Calculated properties

single Zn adatom at a densely packed step edge of Rh(100) / transition-state theory on PBEsol (remark: the same calculation in r2SCAN+rVV10 missed its lab check on barriers) / edge-diffusion jump rate per path along the base of the step at 25 °C 18000 s⁻¹ / edge-diffusion jump rate per path along the base of the step at 100 °C 860000 s⁻¹ / edge-diffusion jump rate per path along the base of the step at 250 °C 7.2e+07 s⁻¹ / edge-diffusion jump rate per path along the base of the step at 400 °C 8.3e+08 s⁻¹
single Bi adatom at an A step (with a square microfacet) of Ir(111) / transition-state theory on r²SCAN+rVV10 (remark: this method missed its lab check on barriers) / edge-diffusion jump rate per path along the base of the step at 25 °C 140 s⁻¹ / edge-diffusion jump rate per path along the base of the step at 100 °C 15000 s⁻¹ / edge-diffusion jump rate per path along the base of the step at 250 °C 3.3e+06 s⁻¹ / edge-diffusion jump rate per path along the base of the step at 400 °C 6.4e+07 s⁻¹